Calculated properties

* a free-standing (010) film of 6 cation layers cut from polar orthorhombic (Pca21) ZrO2, polar axis c, with 1 × (O replaced by NH) on each face per 27 Å² cell: r2SCAN+rVV10 (remark: not checked against measurements) in-plane surface stress τ in the direction of the 5.08 Å cell vector (positive in tension) 2.77 N/m, surface stress in the in-plane direction orthogonal to the 5.08 Å edge of the surface cell (positive values tensile) 3.84 N/m, absolute shear surface stress along the 5.08 Å lattice vector 3.75 N/m